DFT results

BaSb₂O₆ (101̄2) grown on Si (100) was studied in r2SCAN+rVV10, where its ideal work of separation equals 2.29 J m⁻², its shortest film–substrate distance equals 1.65 Å and its dipole-induced potential shift at the interface equals -0.213 eV. a vertical MoSe₂/GeSe heterostructure of monolayers was studied in r2SCAN+rVV10 with HSE06 band edges, where its conduction-band edge of MoSe₂ above that of GeSe equals -0.602 eV. Within r2SCAN+rVV10, single-layer Bi₂Te₃ on a Cu (100) electrode is found to have an unrelaxed work of separation W_sep of 1.15 J m⁻², a height of the monolayer above the substrate surface of 2.30 Å, a WF of the contact of 4.64 eV and a vacuum level change (sheet-covered minus bare surface) of -0.304 eV. P-3m1 PdTe2(0001) on P4/nmm LaSF(001) was studied in r2SCAN+rVV10, where its shortest film–substrate distance equals 3.35 Å and its dipole-induced potential shift at the interface equals -0.0193 eV. Pm-3m TiIr3(111) on I4122 CdAs2(100) was studied in r2SCAN+rVV10 with HSE06 band edges (remark: this method failed a lab check: a barrier's change between two metals on one substrate), where its electron barrier height equals 0.0442 eV and its hole barrier height equals 0.865 eV. a Si₁₋ₓGeₓ (x = 0.34375)/Si₁₋ₓGeₓ (x = 0.625) heterostructure on a (001) Si substrate was studied in HSE06 with spin–orbit coupling, where its conduction-band edge of Si₀.₃₇₅Ge₀.₆₂₅ above that of Si₀.₆₅₆₂₅Ge₀.₃₄₃₇₅ equals 0.112 eV, its valence-band edge of Si₀.₆₅₆₂₅Ge₀.₃₄₃₇₅ above that of Si₀.₃₇₅Ge₀.₆₂₅ equals -0.295 eV, its computed energy gap of Si₀.₆₅₆₂₅Ge₀.₃₄₃₇₅ equals 0.875 eV and its computed energy gap of Si₀.₃₇₅Ge₀.₆₂₅ equals 0.693 eV. Within r2SCAN+rVV10, R-3m KLaO2(0001) on C2/m MgV2O6(001) is found to have an ideal work of separation of 0.292 J m⁻², a shortest film–substrate distance of 2.83 Å and a dipole-induced potential shift at the interface of -2.69 eV. Pm-3m LaPd3(110) on P-3m1 CaMg2Sb2(0001) was studied in r2SCAN+rVV10 with HSE06 band edges (remark: this method failed a lab check: a barrier's change between two metals on one substrate), where its electron barrier height equals 0.978 eV and its hole barrier height equals 0.196 eV.